When monoclinic Pt<sub>4</sub>Pd<sub>3</sub>Nb<sub>2</sub> [C2/m, #12] is calculated with DFT-r2SCAN, the L* value is 80, the CIELAB a* is 1, the b* value is -2 and the C* (CIELAB color) is 3.